Calculated properties

Formula & Symmetry & Method & Remark & Formation enthalpy [eV per atom] \\
\hline
Zr3Ge3Ta2C2 & Fmmm & r²SCAN & - & 0.4 \\
WTi2S2Se4 & Cm & GGA-PBEsol & doubtful: it includes the strain energy of another functional's geometry & -0.9 \\
YAl2Ga2 & I4/mmm & HSE & - & -0.3 \\
TaIr2 & Cmcm & PET-OMat-S (machine-learned potential) & - & -0.5 \\